[GGA-PBEsol] migration of P atoms along the symmetric Σ7 [-111] tilt grain boundary on the (321) plane in fcc Rh (remark: the same calculation in r2SCAN missed its lab check): activation energy including any defect formation (along [-111]) = 1.95 eV, activation energy including any defect formation (along [1-45]) = 2.14 eV, activation energy in the easiest direction minus the bulk's = -0.56 eV, activation energy in the easiest direction minus the bulk's, plus the segregation energy = -2.21 eV